Calculated properties

compound & symmetry & experiment & method & result \\
\hline
ordered Ag$_7$Sn$_{0.5}$Ge$_{0.5}$ & Amm2 & - & r²SCAN & volume 17.8 Å³/atom \\
Hf$_5$Rh$_4$Zn & P4/mmm & - & r²SCAN & Hf 5d PDOS at E$_F$ (states/eV/Hf atom) 0.70; Rh 4d PDOS at E$_F$ (states/eV/Rh atom) 0.54; Zn 3d PDOS at E$_F$ (states/eV/Zn atom) 0.011 \\
SrLaIn4 & F-43m & - & r²SCAN & In 5p orbital occupancy per atom 2.2; centre of gravity of the occupied In 5p states with respect to the Fermi energy -2.71 eV \\
YAgGa$_3$ & I-4m2 & - & r²SCAN & Ga 4p orbital occupancy per atom 2.4; centre of gravity of the occupied Ga 4p states with respect to the Fermi energy -3.59 eV \\
Ca2AgRh3O8 & R3m & - & r²SCAN & elastic stiffness C11 210 GPa; elastic stiffness C12 110 GPa; elastic stiffness C13 103 GPa; elastic stiffness C33 208 GPa; elastic stiffness C44 23.4 GPa; elastic stiffness C14 10.2 GPa \\
Co$_2$RuIr$_2$ & P-3m1 & - & r²SCAN & magnitude of the Co spin magnetic moment with spin-orbit coupling 2.04 μB \\
CuInZrSe$_3$ & P2$_1$/m & - & r²SCAN & volume 24.5 Å³/atom \\
monoclinic lithium boron nitride & - & density 1.737 g/cm³ (β, monoclinic, calculated from X-ray cell) & r²SCAN & G-modulus 37.1 GPa; modulus of elasticity in tension 93.6 GPa; Poisson ratio (ν) 0.26; ρ$_{calc}$ 1.78 g/cc; hydrostatic bulk modulus 63.8 GPa; universal anisotropy 1.9 \\